DFT results

DFT-PBEsol predicts that the (10-10) face of Sc3CoIn [P6_3/mmc, No. 194] (thickness t = 17.7 Å) has a surface energy γ of 1.04 J/m2.

DFT-HSE06 predicts that Mg12RhIn3 [P4/mmm, No. 123] has a compression modulus of 47 GPa.

DFT-PBEsol predicts that Pt substituting for Ni (next to 7 Ni and 5 Ti) in Ti2Ni3 [Cmcm] (8.33% Pt) has a density of states within about 0.4 eV of the Fermi energy of 0.807 states/eV per atom.

PBEsol+D3(BJ) predicts that K2NaGaH6 [Fm-3m, No. 225] has a formation energy from the elements of -0.22 eV/atom.

MGGAC predicts that B4As3P [P-43m] has a calculated E_gap of 1.75 eV.

DFT-r2SCAN predicts that Sr2AgGa [Amm2, No. 38] has a lattice parameter a of 4.710 Å, a unit cell dimension b of 4.696 Å, a cell parameter along the c axis of 11.44 Å, a mass per unit volume of 4.631 g/cm³, an avg. NN distance r_NN of 2.979 Å and a shortest nearest-neighbor distance of 2.684 Å.

r2SCAN+SOC predicts that the (110) face of ordered W0.5Mo0.5Ge2 [P4/mmm, No. 123] (thickness t = 4.7 Å) (remark: doubtful: it includes the strain energy of another functional's geometry) has a surface energy γ of 1.65 J/m2.

DFT-r2SCAN gives a neutral vacant Pd site in Sr3Pd [Cmcm, No. 63] (24-atom supercell) an avg. 1NN radial relaxation around the defect (+ outward, − inward) of 0.075 Å and a maximum displacement of a host atom from its unrelaxed position of 0.092 Å.

DFT-HSE06 gives the (110) surface of Ti2VCN2 [I4/mmm] (8.3 Å film) a calculated E_gap of 0.00 eV.

r2SCAN+rVV10 predicts that Ba2Ir3O9 [I23, No. 197] has a density of states within about 0.4 eV of the Fermi energy of 0.515 states/eV per atom.

HSE12s gives the (100) surface of Cr4Ru [I4/m] (12.8 Å film) a density of states within about 0.2 eV of the Fermi energy of 0.671 states/eV per atom.

DFT-r2SCAN predicts that a film, in (010) orientation, of RhCu5 (≈7 Å thick, Cu → Ni substitution at the outermost Cu sites) has a density of states within about 0.2 eV of the Fermi energy of 0.879 states/eV per atom, a spin polarisation of the electronic states near the Fermi level of -64.16 % and a highest spin moment of any atom of 0.955 μB.

r2SCAN+SOC gives Ta5Pt [Cmmm, No. 65] a density of states within about 0.2 eV of the Fermi energy of 0.726 states/eV per atom.

PBEsol+D3(BJ) gives Sn4Se5 [I4/m, No. 87] a density of states within about 0.4 eV of the Fermi energy of 0.471 states/eV per atom.

SCAN+rVV10 predicts that hexagonal graphite (carbon) has a calculated HOMO-LUMO gap of 0.000 eV.

DFT-HSE06 predicts that W substituting for Ta in K3HfTa2O9 [P-3m1, No. 164] (sublattice concentration 1/6) has a substitution energy of 0.07 eV.

TASK predicts that neutral interstitial K in KNaTeBr6 [P312, No. 149] (27-atom supercell) has a calculated maximum gap around the Fermi energy of 2.508 eV and a calculated HOMO-LUMO gap of 0.000 eV.

optPBE-vdW gives neutral interstitial N in CaNiRuGe2 [I-4m2, No. 119] (relative to the pure elements, supercell of 25 atoms) (remark: doubtful: it includes the strain energy of another functional's geometry) an E_form of 0.74 eV.

r2SCAN+SOC gives Nb2Cu [I4/mcm, No. 140] a density of states within about 0.2 eV of the Fermi energy of 0.816 states/eV per atom.

BEEF-vdW gives the (100) face of MoRh2 [Pnma, No. 62] (thickness t = 9.4 Å) a vacuum work function of 4.87 eV.

DFT-PBEsol gives the (010) face of Sr2ZnAl3 [Cm, No. 8] (thickness t = 9.4 Å) a surface energy γ of 0.96 J/m2.

DFT-PBEsol predicts that Pt substituting for Cu (next to 2 Al, 8 Cu and 2 Ni) in NiCu6Al [P4/mmm, No. 123] (sublattice concentration 1/24) has a substitution energy of -0.80 eV.

optB88-vdW predicts that a neutral vacant Hf site in Hf2ZrPd9 [P4/mmm, No. 123] (24-atom supercell) (remark: doubtful: the average over energy may be far from the value at the Fermi level itself, and can even change the other way) has a density of states within about 0.4 eV of the Fermi energy of 0.488 states/eV per atom.

DFT-PBEsol predicts that the (010) face of NaBi2NbO6 [P2_1/c, No. 14] (thickness t = 9.1 Å) has a CBM depth below vacuum of 3.28 eV.

DFT-HSE06 gives a neutral Zn-on-Ge antisite in Rb2ZnGe [Cmcm] (32-atom cell) a calculated HOMO-LUMO gap of 0.276 eV, a total spin moment per cell of 2 μB and a highest spin moment of any atom of 0.144 μB.

DFT-r2SCAN predicts that a neutral P interstitial in InAl7P2As6 [Pm] (32-atom cell) has a maximum displacement of a host atom from its unrelaxed position of 1.268 Å.

r2SCAN+SOC gives ordered BaRuAs0.75P0.25 [I4mm, No. 107] a formation energy from the elements of -0.83 eV/atom.

DFT-PBEsol gives the (001) surface of NaCuZrTe3 [Pnma] (10.8 Å film) a calculated E_gap of 0.00 eV.

DFT-HSE06 gives the (100) face of Fe2Pd6Cu [Fmmm, No. 69] (thickness t = 5.8 Å) a magnetic moment per atom of 0.98 Bohr magnetons per atom.

DFT-HSE06 gives the (10-11) surface of W7Cr6 [R-3m] (4.1 Å film) a density of states within about 0.2 eV of the Fermi energy of 0.472 states/eV per atom, a spin polarisation of the electronic states near the Fermi level of 18.09 % and a highest spin moment of any atom of 3.598 μB.

DFT-PBEsol predicts that Zr3Co2Cu3 [P-62m] has a density of states within about 0.2 eV of the Fermi energy of 0.965 states/eV per atom, an arithmetic mean of the Voigt and Reuss shear moduli of 48.52 GPa, an isotropic Young's modulus in the Voigt–Reuss–Hill (VRH) scheme of 130.9 GPa, an elastic stiffness coefficient c11 of 199.9 GPa, an elastic stiffness coefficient c12 of 99.79 GPa and an elastic stiffness coefficient c13 of 128.5 GPa.

PET-OMat-S (machine-learned potential) predicts that Sn substituting for Hf (site 2 of 2) in ordered Hf0.6Ti0.4N [I4/mmm, No. 139] (sublattice concentration 1/15) has a substitution energy of 6.56 eV.